{"compound": "periclase (MgO)", "system": "point defect Os(Mg), Q = +2, spin-1 state, approximately tetragonal D4h symmetry", "method": "PBEsol on HSE06 geometries", "net spin on all the Mg atoms [electrons]": 0.04, "net spin on all the O atoms [electrons]": 0.62, "net spin on all the Os atoms [electrons]": 1.34}